Calculated properties

optB88-vdW//r²SCAN+rVV10 predicts that the reaction [C4H9S]* + CCTBA → [C4H9S]Co2(CO)5(C6H10)* + CO (CCTBA = dicobalt hexacarbonyl tert-butylacetylene) at a full inhibitor layer of butanethiol (bound by BuSH → C4H9S* + ½ H2; 5.6 per nm²), less one molecule per cell, on bare TiN(100) (1.78 nm² cell) (remark: not checked against measurements; a structure isn't fully relaxed; from a constrained structure, not a true saddle; the reference layer relaxed to a lower form) has a transition-state level, with the zero of energy at the separated reactants of 3.71 eV.
ωB97M-V//r²SCAN+rVV10 gives the reaction O-H* + Hf(NMe2)4 → O-Hf(NMe2)3* + HNMe2 (Hf(NMe2)4 = tetrakis(dimethylamido)hafnium) at a full inhibitor layer of aniline (bound by aniline + OH* → C6H6N* + H2O; 4.6 per nm²), less one molecule per cell, on hydroxylated monoclinic HfO2(-111) surface with 2.3 terminal and 2.3 bridging OH groups per nm² (1.31 nm² of surface per supercell) (remark: not checked against measurements; a higher saddle may lie on the way; from a constrained structure, not a true saddle) a transition-state level, with the zero of energy at the separated reactants of 2.68 eV, an activation energy Ea referenced to the adsorbed state of 3.55 eV and a shift of the transition-state energy by the inhibitor, inhibited less uninhibited surface, each at its best site of 5.72 eV.
optB88-vdW//r²SCAN+rVV10 predicts that the reaction Ru(chd)(CO)3 → Ru(chd)(CO)2* + CO* (Ru(chd)(CO)3 = tricarbonyl(1,3-cyclohexadiene)ruthenium) at a full inhibitor layer of 3-hexyne (bound by hexyne → C6H9* + ½ H2; 2.7 per nm²), less one molecule per cell, on bare (111) face of copper (1.48 nm² of surface per supercell) (remark: not checked against measurements; the inhibitors move aside, over an unknown barrier) has a transition-state level, with the zero of energy at the separated reactants of -0.25 eV, an activation energy Ea referenced to the adsorbed state of 0.74 eV, a shift of the transition-state energy by the inhibitor, inhibited less uninhibited surface, each at its best site of 0.24 eV and an E(adsorbed products) − E(separated reactants) of -0.90 eV.
optB88-vdW//r²SCAN+rVV10 gives the reaction MoF6 → MoF5* + F* at a full inhibitor layer of butanethiol (bound by BuSH → C4H9S* + ½ H2; 6.1 per nm²) on bare (110) face of tungsten (1.48 nm² of surface per supercell) (remark: not checked against measurements; from a constrained structure, not a true saddle; other bonds change too; the inhibitors move aside, over an unknown barrier; the top may be a constrained point on the way into the layer) a transition-state level, with the zero of energy at the separated reactants of 0.59 eV and a shift of the transition-state energy by the inhibitor, inhibited less uninhibited surface, each at its best site of 3.30 eV.
optB88-vdW//r²SCAN+rVV10 gives the reaction MoO2(acac)2 → MoO2(acac)* + acac* (MoO2(acac)2 = bis(acetylacetonato)dioxomolybdenum) on bare (0001) face of ruthenium (1.57 nm² of surface per supercell) (remark: r2SCAN+rVV10 missed its lab check on barriers; a higher saddle may lie on the way; an unconfirmed saddle) a transition-state level, with the zero of energy at the separated reactants of -2.54 eV.
r²SCAN+rVV10 predicts that the reaction Ru(EtCp)2 → RuC14H17* + H* (Ru(EtCp)2 = bis(ethylcyclopentadienyl)ruthenium) at a full inhibitor layer of aniline (bound by aniline → C6H6N* + H*; 1.4 per nm²) on dehydrated surface of amorphous SiO2 bearing strained, exposed Si centers and 1.4 free OH groups per square nanometer (1.45 nm² of surface per supercell) (remark: not checked against measurements; one patch of a glass that a learned potential made; the slab has a lower form) has a transition-state level, with the zero of energy at the separated reactants of 1.43 eV, an activation energy Ea referenced to the adsorbed state of 2.40 eV and an E(adsorbed products) − E(separated reactants) of 0.38 eV.